GGA-PBEsol predicts that a neutral Hf vacancy defect in Sc4Hf3ZrN8 (R-3m, rhombohedral) (supercell of 32 atoms) has a N(E) within ~0.4 eV of EF of 0.164 states/eV per atom. HSE03 gives an Au-for-Pd substitution (8-fold site) in BaPd3Ga4 (P4/mmm, tetragonal) (x_Au = 16.7%) a N(E) within ~0.4 eV of EF of 0.365 states/eV per atom. v2-sregTM predicts that a Bi-for-Ti substitution in Ni3Sn-type Ti3In (1 of 18 replaced) (remark: doubtful: the average over energy may be far from the value at the Fermi level itself, and can even change the other way) has a N(E) within ~0.4 eV of EF of 1.203 states/eV per atom. GGA-PBEsol gives disilicon carbide (P2/m, monoclinic) a N(E) within ~0.4 eV of EF of 0.121 states/eV per atom. GGA-PBEsol predicts that a Zr-for-Ca substitution (next to 12 Au and 2 Ca) in Ca2Au3Bi (P6/mmm, hexagonal) (1 of 12 replaced) (remark: doubtful) has a N(E) within ~0.4 eV of EF of 0.358 states/eV per atom. r²SCAN gives HfTaSi (Fmmm, orthorhombic) a N(E) within ~0.4 eV of EF of 0.425 states/eV per atom. GGA-PBEsol gives a Zn-for-Al substitution (next to 3 Cu and 3 Pt) in Pt2NiCuAl6 (P3m1, trigonal) (1 of 24 replaced) a N(E) within ~0.4 eV of EF of 0.209 states/eV per atom. GGA-PBEsol predicts that TaV3Ir2Co4 (Amm2, orthorhombic) has a N(E) within ~0.4 eV of EF of 0.954 states/eV per atom and a ΔE_mix vs. P4/mbm Ta2IrCo2 and P4/mbm V2IrCo2 of 21.95 meV/atom. HSE12s gives a neutral Pd vacancy defect in RhPd2Cu5 (I4/mmm, tetragonal) (supercell of 32 atoms) a N(E) within ~0.4 eV of EF of 0.370 states/eV per atom. HISS predicts that Zr3Co4Ge2Si2 (Immm, orthorhombic) has a N(E) within ~0.4 eV of EF of 0.321 states/eV per atom. r²SCAN predicts that a Pd-for-Ag substitution in LaAu4AgGa2 (R-3m, rhombohedral) (1 of 4 replaced) has a N(E) within ~0.4 eV of EF of 0.353 states/eV per atom. OFR2 predicts that Zr8N7 (C2/m, monoclinic) has a N(E) within ~0.4 eV of EF of 0.330 states/eV per atom.